Simulation summary

1. Zr7O11N2 (P1), W on Zr's site: the study of a defect in HSE06 (with r2SCAN's lattice and size correction) donor ionisation energy EC − ED calculated with HSE06 0.91 eV, defect acceptor charge transition level (CTL) relative to EV from the HSE06 hybrid functional 3.67 eV, HSE06 energy separation between the deepest defect level and the nearest band edge 1.42 eV
2. Be2 Cd1 Se3 (Fdd2), Li in an interstitial position (Li_i): the study of a defect in HSE06 (with r2SCAN's lattice and size correction) donor ionisation energy EC − ED calculated with HSE06 0.23 eV, defect acceptor charge transition level (CTL) relative to EV from the HSE06 hybrid functional 3.11 eV, HSE06 energy separation between the deepest defect level and the nearest band edge 0.23 eV
3. O10 Sn2 Ti3 (Cmm2), Sn-site As (AsSn): the study of a defect in HSE06 (with r2SCAN's lattice and size correction) donor ionisation energy EC − ED calculated with HSE06 0.73 eV, defect acceptor charge transition level (CTL) relative to EV from the HSE06 hybrid functional 2.71 eV, HSE06 energy separation between the deepest defect level and the nearest band edge 0.73 eV
4. magnesite (magnesium carbonate), H in an interstitial position (H_i): the study of a defect in HSE06 (with r2SCAN+rVV10's lattice and size correction) donor ionisation energy EC − ED calculated with HSE06 3.30 eV, defect acceptor charge transition level (CTL) relative to EV from the HSE06 hybrid functional 3.96 eV, HSE06 energy separation between the deepest defect level and the nearest band edge 3.30 eV, HSE06 ΔE_form(H_i, q = +1) at the top of the valence band with the chemical potential taken from H2 gas -1.44 eV
5. zinc-blende gallium arsenide, As-site Cl (ClAs): the study of a defect in HSE06 (with r2SCAN's lattice and size correction) donor ionisation energy EC − ED calculated with HSE06 0.15 eV, HSE06 energy separation between the deepest defect level and the nearest band edge 0.15 eV
6. palladium selenite (PdSeO3) (C2/m), Na in an interstitial position (Na_i): the study of a defect in HSE06 (in r2SCAN+rVV10's lattice) donor ionisation energy EC − ED calculated with HSE06 0.54 eV, HSE06 energy separation between the deepest defect level and the nearest band edge 0.54 eV
7. HfSe2 (P-3m1), F on Se's site: a hydrogen-like model (on r2SCAN+rVV10's band mass) (remark: a hydrogen-like estimate) donor ionisation energy EC − ED calculated with HSE06 0.01 eV, HSE06 energy separation between the deepest defect level and the nearest band edge 0.01 eV
8. In1 Mg2 N4 Sb1 (Pmn2_1), In-site Zr (ZrIn): a hydrogen-like model (on r2SCAN's band mass) (remark: a hydrogen-like estimate) donor ionisation energy EC − ED calculated with HSE06 0.03 eV, HSE06 energy separation between the deepest defect level and the nearest band edge 0.03 eV
9. lead selenide (PbSe) (Cmcm), In in an interstitial position (In_i): a hydrogen-like model (on r2SCAN+rVV10's band mass) (remark: a hydrogen-like estimate) donor ionisation energy EC − ED calculated with HSE06 0.00 eV
10. Cd1 Cu2 Se2 Sn1 Te2 (Fmm2), Ag in an interstitial position (Ag_i): a hydrogen-like model (on r2SCAN+rVV10's band mass) (remark: a hydrogen-like estimate) donor ionisation energy EC − ED calculated with HSE06 0.01 eV, HSE06 energy separation between the deepest defect level and the nearest band edge 0.01 eV
11. zirconium molybdate (ZrMo2O8) (C2/m), W in an interstitial position (W_i): the study of a defect in HSE06 (with r2SCAN+rVV10's lattice and size correction) donor ionisation energy EC − ED calculated with HSE06 0.12 eV, HSE06 energy separation between the deepest defect level and the nearest band edge 1.98 eV
12. Ba3 O13 V4 (C2/c), vanadium-site Te (Te_V): the study of a defect in HSE06 (with r2SCAN's lattice and size correction) donor ionisation energy EC − ED calculated with HSE06 2.68 eV, defect acceptor charge transition level (CTL) relative to EV from the HSE06 hybrid functional 2.00 eV, HSE06 energy separation between the deepest defect level and the nearest band edge 2.00 eV
13. CaTi3O7 (Pnma), V on Ti's site: the study of a defect in HSE06 (with r2SCAN's lattice and size correction) donor ionisation energy EC − ED calculated with HSE06 2.61 eV, HSE06 energy separation between the deepest defect level and the nearest band edge 2.20 eV
14. Ag3 Cu3 P2 S8 (P1), Ag-site W (WAg): the study of a defect in HSE06 (with r2SCAN's lattice and size correction) donor ionisation energy EC − ED calculated with HSE06 1.28 eV, defect acceptor charge transition level (CTL) relative to EV from the HSE06 hybrid functional 1.16 eV, HSE06 energy separation between the deepest defect level and the nearest band edge 1.16 eV
15. In6WO12 (R-3), interstitial F: the study of a defect in HSE06 (with r2SCAN's lattice and size correction) donor ionisation energy EC − ED calculated with HSE06 1.87 eV, defect acceptor charge transition level (CTL) relative to EV from the HSE06 hybrid functional 1.89 eV, HSE06 energy separation between the deepest defect level and the nearest band edge 1.87 eV
16. BeGeN2 (Pna21), interstitial Co: the study of a defect in HSE06 (with r2SCAN's lattice and size correction) donor ionisation energy EC − ED calculated with HSE06 1.34 eV, defect acceptor charge transition level (CTL) relative to EV from the HSE06 hybrid functional 4.06 eV, HSE06 energy separation between the deepest defect level and the nearest band edge 1.34 eV
17. bismuth selenide (Bi2Se3) (R-3m), Se-site I (ISe): a hydrogen-like model (on r2SCAN+rVV10's band mass) (remark: a hydrogen-like estimate) donor ionisation energy EC − ED calculated with HSE06 0.00 eV, HSE06 energy separation between the deepest defect level and the nearest band edge 0.00 eV
18. In1 Si1 Te3 (P-31m), In-site Se (SeIn): the study of a defect in HSE06 (with r2SCAN+rVV10's lattice and size correction) donor ionisation energy EC − ED calculated with HSE06 0.35 eV, defect acceptor charge transition level (CTL) relative to EV from the HSE06 hybrid functional 0.75 eV, HSE06 energy separation between the deepest defect level and the nearest band edge 0.35 eV
19. BaSm5Al3Si9ON20 (P1), interstitial Na: the study of a defect in HSE06 (with r2SCAN's lattice and size correction) (remark: 4f levels left out) donor ionisation energy EC − ED calculated with HSE06 0.72 eV, defect acceptor charge transition level (CTL) relative to EV from the HSE06 hybrid functional 3.32 eV, HSE06 energy separation between the deepest defect level and the nearest band edge 0.72 eV
20. cadmium fluorosulfate (CdS2O6F2) (P-3), Cd-site Al (AlCd): the study of a defect in HSE06 (with r2SCAN+rVV10's lattice and size correction) donor ionisation energy EC − ED calculated with HSE06 0.95 eV, HSE06 energy separation between the deepest defect level and the nearest band edge 0.95 eV
21. Ca2Bi2O5 (P-1), Zn on Bi's site: the study of a defect in HSE06 (with r2SCAN's lattice and size correction) donor ionisation energy EC − ED calculated with HSE06 2.66 eV, defect acceptor charge transition level (CTL) relative to EV from the HSE06 hybrid functional 1.23 eV, HSE06 energy separation between the deepest defect level and the nearest band edge 1.23 eV
22. ordered In0.5Ga0.5As0.5P0.5 (R3m), As-site Cl (ClAs): the study of a defect in HSE06 (with r2SCAN+rVV10's lattice and size correction) donor ionisation energy EC − ED calculated with HSE06 0.03 eV
23. As26 Ga27 N1 (P1), Ga-site Ta (TaGa): the study of a defect in HSE06 (with r2SCAN's lattice and size correction) donor ionisation energy EC − ED calculated with HSE06 0.43 eV, defect acceptor charge transition level (CTL) relative to EV from the HSE06 hybrid functional 0.83 eV, HSE06 energy separation between the deepest defect level and the nearest band edge 0.43 eV
24. HoTa3O9 (P21/m), interstitial Cl: the study of a defect in HSE06 (in r2SCAN's lattice) (remark: 4f levels left out) donor ionisation energy EC − ED calculated with HSE06 2.23 eV, defect acceptor charge transition level (CTL) relative to EV from the HSE06 hybrid functional 2.72 eV, HSE06 energy separation between the deepest defect level and the nearest band edge 2.23 eV
25. C6 N6 O3 (P6_3/m), O-site Br (BrO): the study of a defect in HSE06 (with r2SCAN+rVV10's lattice and size correction) donor ionisation energy EC − ED calculated with HSE06 1.61 eV, HSE06 energy separation between the deepest defect level and the nearest band edge 1.61 eV
26. K4 O12 Sr1 U3 (Im-3m), Sr-site Y (YSr): the study of a defect in HSE06 (with r2SCAN's lattice and size correction) donor ionisation energy EC − ED calculated with HSE06 1.41 eV, HSE06 energy separation between the deepest defect level and the nearest band edge 1.41 eV
27. ordered InTe0.5Se0.5 (P-6m2), Te-on-In antisite (TeIn): the study of a defect in HSE06 (with r2SCAN+rVV10's lattice and size correction) donor ionisation energy EC − ED calculated with HSE06 0.32 eV, defect acceptor charge transition level (CTL) relative to EV from the HSE06 hybrid functional 0.41 eV, HSE06 energy separation between the deepest defect level and the nearest band edge 0.32 eV
28. Mg2SnGeN4 (Pmn21), interstitial F: the study of a defect in HSE06 (with r2SCAN's lattice and size correction) donor ionisation energy EC − ED calculated with HSE06 1.92 eV, defect acceptor charge transition level (CTL) relative to EV from the HSE06 hybrid functional 0.83 eV, HSE06 energy separation between the deepest defect level and the nearest band edge 0.83 eV
29. In5 Sb3 Sn1 Te1 (P1), As in an interstitial position (As_i): a hydrogen-like model (on r2SCAN+rVV10's band mass) (remark: a hydrogen-like estimate) donor ionisation energy EC − ED calculated with HSE06 0.00 eV, HSE06 energy separation between the deepest defect level and the nearest band edge 0.00 eV
30. Ga2 Mg1 N4 Si1 (I-42m), native N interstitial (N_i): the study of a defect in HSE06 (with r2SCAN's lattice and size correction) donor ionisation energy EC − ED calculated with HSE06 2.36 eV, defect acceptor charge transition level (CTL) relative to EV from the HSE06 hybrid functional 3.03 eV, HSE06 energy separation between the deepest defect level and the nearest band edge 1.83 eV
31. β-zinc molybdate, Zn-site Cu (CuZn): the study of a defect in HSE06 (with r2SCAN's lattice and size correction) donor ionisation energy EC − ED calculated with HSE06 2.99 eV, defect acceptor charge transition level (CTL) relative to EV from the HSE06 hybrid functional 2.95 eV, HSE06 energy separation between the deepest defect level and the nearest band edge 0.78 eV
32. Se2 Te1 Zn3 (Cc), F in an interstitial position (F_i): the study of a defect in HSE06 (with r2SCAN+rVV10's lattice and size correction) donor ionisation energy EC − ED calculated with HSE06 1.69 eV, defect acceptor charge transition level (CTL) relative to EV from the HSE06 hybrid functional 0.58 eV, HSE06 energy separation between the deepest defect level and the nearest band edge 0.58 eV